gaseous IMe, name: 1,3-dimethylimidazol-2-ylidene | binary-encounter-Bethe (BEB) theory on Hartree-Fock orbitals with an ωB97M-V threshold (remark: not checked against measurements) | E(σ_max) for electron-impact ionization: 77 eV
gaseous SnHF2, name: difluorohydridotin | binary-encounter-Bethe (BEB) theory on Hartree-Fock orbitals with an ωB97M-V threshold (remark: not checked against measurements) | E(σ_max) for electron-impact ionization: 92 eV
gaseous OH, name: hydroxyl radical | binary-encounter-Bethe (BEB) theory on Hartree-Fock orbitals with an ωB97M-V threshold (remark: not checked against measurements) | E(σ_max) for electron-impact ionization: 102 eV
gaseous c-C4F7, name: heptafluorocyclobutyl radical | binary-encounter-Bethe (BEB) theory on Hartree-Fock orbitals with an ωB97M-V threshold (remark: not checked against measurements) | E(σ_max) for electron-impact ionization: 123 eV
gaseous SiFCl3, name: trichlorofluorosilane | binary-encounter-Bethe (BEB) theory on Hartree-Fock orbitals with an ωB97M-V threshold (remark: not checked against measurements) | E(σ_max) for electron-impact ionization: 78 eV
gaseous C4F10, name: decafluorobutane | binary-encounter-Bethe (BEB) theory on Hartree-Fock orbitals with an ωB97M-V threshold (remark: not checked against measurements; its ionization threshold is unsure) | E(σ_max) for electron-impact ionization: 130 eV
gaseous SiH2F2, name: difluorosilane | binary-encounter-Bethe (BEB) theory on Hartree-Fock orbitals with an ωB97M-V threshold (remark: not checked against measurements) | E(σ_max) for electron-impact ionization: 98 eV
gaseous OCH2CF3, name: 2,2,2-trifluoroethoxyl radical | binary-encounter-Bethe (BEB) theory on Hartree-Fock orbitals with an ωB97M-V threshold (remark: not checked against measurements) | E(σ_max) for electron-impact ionization: 114 eV
gaseous TMDSO, name: 1,1,3,3-tetramethyldisiloxane | binary-encounter-Bethe (BEB) theory on Hartree-Fock orbitals with an ωB97M-V threshold (remark: not checked against measurements) | E(σ_max) for electron-impact ionization: 74 eV
gaseous GeF3, name: trifluorogermyl radical | binary-encounter-Bethe (BEB) theory on Hartree-Fock orbitals with an ωB97M-V threshold (remark: not checked against measurements) | E(σ_max) for electron-impact ionization: 112 eV
gaseous GeH2F, name: fluorogermyl radical | binary-encounter-Bethe (BEB) theory on Hartree-Fock orbitals with an ωB97M-V threshold (remark: not checked against measurements) | E(σ_max) for electron-impact ionization: 76 eV
gaseous CH3Cl, name: chloromethane | binary-encounter-Bethe (BEB) theory on Hartree-Fock orbitals with an ωB97M-V threshold (remark: not checked against measurements) | E(σ_max) for electron-impact ionization: 71 eV
gaseous CH2, name: methylene | binary-encounter-Bethe (BEB) theory on Hartree-Fock orbitals with an ωB97M-V threshold (remark: not checked against measurements) | E(σ_max) for electron-impact ionization: 72 eV
gaseous SiH3, name: silyl radical | binary-encounter-Bethe (BEB) theory on Hartree-Fock orbitals with an ωB97M-V threshold (remark: not checked against measurements) | E(σ_max) for electron-impact ionization: 56 eV
gaseous THF, name: tetrahydrofuran | binary-encounter-Bethe (BEB) theory on Hartree-Fock orbitals with an ωB97M-V threshold (remark: not checked against measurements) | E(σ_max) for electron-impact ionization: 81 eV
gaseous CF3, name: trifluoromethyl radical | binary-encounter-Bethe (BEB) theory on Hartree-Fock orbitals with an ωB97M-V threshold (remark: not checked against measurements) | E(σ_max) for electron-impact ionization: 125 eV